DFT results

Task: estimate the TASK result for interstitial H near the interface of nitrided SiO2 on 4H-SiC(11-20) (3.8 Å into the amorphous SiO2 from interface 2, bonded to 1 N at charge +1, bonded to 1 Si at charge -1) (remark: one site in one model; its depth differs with its charge; the same calculation in HSE06 missed its lab check).
Answer: effective Hubbard correlation energy U of the defect at charge 0 -2.93 eV

Q: What does HISS give for a Si dangling bond (backed by two Ge and one Si) near the interface of HfO2/SiO2 on Si0.75Ge0.25(001) strained to Si (0.6 Å into the Si0.75Ge0.25 from interface 4, the lower (001) face of Si0.75Ge0.25 against SiO2) (remark: one site in one model; the same calculation in HSE06 failed its lab check on Si and SiC)?
A: The effective Hubbard correlation energy U of the defect at charge 0 is 1.05 eV.

Task: estimate the r2SCAN result for a-In-Ga-Zn-O (In:Ga:Zn = 1:3:2) containing an O_i defect (peroxide site, bond lengths at q = 0: O(1)–Ga 1.87 Å, O(1)–Zn 2.06 and 2.44 Å, O(2)–Zn 1.94 and 1.99 Å) (remark: a learned potential made the glass; not checked against measurements, and a related check on crystals missed; a single hole may be bound too weakly; one site in one model).
Answer: effective U parameter (correlation energy) -0.51 eV

Task: estimate the r2SCAN result for self-trapped holes (a peroxide at charge +2) in amorphous In-Zn oxide (In:Zn = 1:2) (on atoms within a few Å of an O site at the top of the valence band, originally bonded to Zn at 1.99 Å, In at 2.12 Å, In at 2.41 Å, Zn at 2.49 Å) (remark: a learned potential made the glass; not checked against measurements, and a related check on crystals missed; a single hole may be bound too weakly; one site in one model; includes a lasting rearrangement of the glass; a lower form of another sort isn't counted; the holes would rather be in the valence band).
Answer: effective U parameter (correlation energy) -0.57 eV

Task: estimate the r2SCAN result for N_O in amorphous In-Zn oxide (In:Zn = 1:5) (O site originally coordinated by four Zn atoms at 1.94, 1.94, 2.03 and 2.14 Å) (remark: a learned potential made the glass; not checked against measurements, and a related check on crystals missed; a single hole may be bound too weakly; one site in one model; in a larger cell the conduction band may take its electrons).
Answer: effective U parameter (correlation energy) 0.46 eV

Q: What does DD-PBE0 give for N on O's site in amorphous In2O3 (at an O site originally bonded to In at 2.17 Å, In at 2.18 Å, In at 2.29 Å, In at 2.37 Å) (remark: a learned potential made the glass; not checked against measurements, and a related check on crystals missed; a single hole may be bound too weakly; one site in one model)?
A: The effective U parameter (correlation energy) is -0.11 eV.

Task: estimate the HISS result for N_O in amorphous Ga-Zn oxide (Ga:Zn = 1:1) (O site, first coordination shell in the undefected structure: 2 Ga (1.80, 1.83 Å) + 1 Zn (1.95 Å)) (remark: a learned potential made the glass; not checked against measurements, and a related check on crystals missed; a single hole may be bound too weakly; one site in one model).
Answer: effective U parameter (correlation energy) 0.90 eV

Q: What does TASK give for a threefold-coordinated Si atom with one dangling bond and three N neighbours, near the interface between Si3N4 and the polar faces of GaN (a-Si3N4/GaN(000-1) N-face, interface 2, 1.0 Å into the a-Si3N4) (remark: one site in one model; the same calculation in HSE06 missed its lab check)?
A: The effective Hubbard correlation energy U of the defect at charge 0 is 0.44 eV.

Q: What does HISS give for interstitial O in amorphous Ga-Zn oxide (Ga:Zn = 1:2) (at a site where it rests at charge 0 as a peroxide ion, with O bonded to Ga at 1.95 Å, Zn at 2.07 Å, Zn at 2.25 Å, and O bonded to Zn at 2.07 Å, Zn at 2.09 Å) (remark: a learned potential made the glass; not checked against measurements, and a related check on crystals missed; a single hole may be bound too weakly; one site in one model)?
A: The effective U parameter (correlation energy) is -0.29 eV.

Q: What does HSE06 give for N_O in a-InGaZnO4 (O site, first coordination shell in the undefected structure: 2 Ga (1.89, 1.89 Å) + 1 In (2.20 Å)) (remark: a learned potential made the glass; not checked against measurements, and a related check on crystals missed; a single hole may be bound too weakly; one site in one model)?
A: The effective U parameter (correlation energy) is 0.10 eV.

Q: What does r2SCAN give for near-interface O interstitial in SiO2/Si(110) (interface 1, 0.3 Å deep in Si, 3 bonded Si neighbours when charged +2, 2 when charged 0) (remark: one site in one model; its depth differs with its charge; the same calculation in HSE06 missed its lab check)?
A: The effective Hubbard correlation energy U of the defect at charge +1 is -1.49 eV.

Q: What does r2SCAN give for self-trapped holes (a peroxide at charge +2) in amorphous In-Ga oxide (In:Ga = 3:1) (on atoms within a few Å of an O site at the top of the valence band, originally bonded to In at 2.01 Å, In at 2.09 Å, In at 2.11 Å) (remark: a learned potential made the glass; not checked against measurements, and a related check on crystals missed; a single hole may be bound too weakly; one site in one model)?
A: The effective U parameter (correlation energy) is -0.20 eV.

Q: What does HSE06 give for interstitial O near a-SiO2 on a-InGaZnO4, model 2 (in a-InGaZnO4, 1.1 Å from interface 2, bonded to 2 In + 1 Zn for q = +2 and 2 In + 1 Zn for q = -2) (remark: one site in one model; the defect moves or rebonds away from this site; not converged with the cell's size; this method missed its lab check)?
A: The effective Hubbard correlation energy U of the defect at charge 0 is 1.08 eV and the effective Hubbard correlation energy U of the defect at charge -1 is -0.79 eV.

Q: What does DD-PBE0 give for N on O's site in amorphous In-Ga-Zn oxide (In:Ga:Zn = 5:1:6) (at an O site originally bonded to Zn at 1.99 Å, In at 2.05 Å, Zn at 2.12 Å, In at 2.31 Å) (remark: a learned potential made the glass; not checked against measurements, and a related check on crystals missed; a single hole may be bound too weakly; one site in one model)?
A: The effective U parameter (correlation energy) is 1.28 eV.

Task: estimate the TASK result for interstitial H in the near-interface region of the Al2O3/GaN(0001) system (N-face (000-1) GaN/amorphous Al2O3 interface 2, 2.0 Å on the a-Al2O3 side, bonded to 1 O in charge state +1, to 2 Al in charge state -1) (remark: one site in one model; its depth differs with its charge; the same calculation in HSE06 missed its lab check).
Answer: effective Hubbard correlation energy U of the defect at charge 0 -3.40 eV

Task: estimate the r2SCAN result for an interstitial O2 molecule in amorphous In-Ga-Zn oxide (In:Ga:Zn = 1:2:1) (at a site beside a void where it rests at charge 0 as a triplet O2 molecule, with O bonded to Zn at 2.37 Å, and O bonded to no metal) (remark: a learned potential made the glass; not checked against measurements, and a related check on crystals missed; one site in one model; includes a lasting rearrangement of the glass).
Answer: effective U parameter (correlation energy) 0.26 eV